Calculated properties

## Co(CO)4 adsorbed on Si-terminated CoSi2(111) precovered with 3.6 CO per nm², 1.12 nm² cell
rev-vdW-DF2 results
nearest surface Si distance from adsorbate Co: 2.46 Å
shortest bond between an Co atom of the adsorbate and an Co atom of the surface: 2.73 Å
nearest surface Co distance from adsorbate C: 1.82 Å
nearest surface Si distance from adsorbate C: 2.14 Å
nearest surface Si distance from adsorbate O: 1.85 Å
longest Co-C bond length in the adsorbate: 1.85 Å

## CoCl_ad on the mixed Co–Si termination of CoSi(100) already covered by Si adatoms at an areal density of 15.4 nm⁻², periodic surface cell of 1.56 square nanometres
rev-vdW-DF2 results
remark: the surface itself rearranges; the layer rearranges into a higher form than its reference, and a lower one may exist; an adsorbed state may be short-lived; the layer is metastable
nearest surface Si distance from adsorbate Co: 2.16 Å
nearest surface Si distance from adsorbate Cl: 2.32 Å
intra-adsorbate Co–Cl bond length: 2.44 Å